| Formula | Symmetry | Case | Functional | Remark | Result |
|---|---|---|---|---|---|
| α-dibismuth trimolybdenum dodecaoxide | - | O(i), at the defect's most favorable μ limit | r2SCAN with HSE06 band edges | further charges may be stable | E_form (E_F at midgap) 2.38 eV |
| Y2Cu2O5 | Pnma | - | r²SCAN | - | formation energy relative to the convex hull 47 meV per atom; cohesive energy 5.81 eV/atom; density 5.17 g/cc |